Task: estimate the r²SCAN-L result for RuPd5GeSi2 (Amm2) (remark: doubtful: it includes the strain energy of another functional's geometry).
Answer: formation energy from the elements -0.43 eV/atom

Q: What does r²SCAN give for Ge(Al) (site 4 of 4) in InGa3Al4N8 (P3m1) (1 in 12)?
A: The ΔE_sub is 4.04 eV.

Q: What does MS0 give for a neutral Mo vacancy (next to 5 S and 1 Te) in a sheet of Mo3S5Te (27-atom cell)?
A: The largest on-site spin moment is 0.343 Bohr magnetons.

Q: What does GGA-PBEsol give for a (11-20)-oriented surface of In3Al2P3Sb2 (R3m) (4.2 Å film)?
A: The ionisation energy is 5.32 eV.

Task: estimate the GGA-PBEsol result for the (110) surface of RhCo2Al3 (P4/mmm) (8.2 Å film).
Answer: average DOS within approximately ±0.2 eV of the Fermi level 0.651 states/eV per atom, spin polarization around the Fermi energy -4.97 % and largest on-site spin moment 0.083 Bohr magnetons

Task: estimate the GGA-PBEsol result for Zr6ON (P312).
Answer: formation energy from the elements -1.24 eV/atom

Task: estimate the optPBE-vdW result for MoP (P3m1).
Answer: average DOS within approximately ±0.4 eV of the Fermi level 0.419 states/eV per atom

Task: estimate the PET-OMAD-S (machine-learned potential) result for the (001) surface of Ta2Pt (I4/mmm) (12.7 Å film).
Answer: surface energy 3.40 J m-2

Task: estimate the LDA result for a (010)-oriented surface of CaAgGe2 (Pnma) (10.8 Å film).
Answer: WF 3.69 eV

Q: What does HSE06 give for neutral Se(Au) in LiLa2AuO2Se2 (P-4m2) (32-atom cell, from the pure elements) (remark: doubtful: it includes the strain energy of another functional's geometry)?
A: The formation energy E_f is 1.75 eV.

Q: What does optPBE-vdW give for Hg3STe2 (Imm2)?
A: The atomic volume is 33.8 Å3/atom.

Task: estimate the r²SCAN result for neutral Co(Cr) in V2CrCo (P4/mmm) (32-atom cell) (remark: doubtful).
Answer: average outward relaxation of the first-neighbor shell around the defect 0.011 Å and displacement d_max of the most displaced host atom 0.019 Å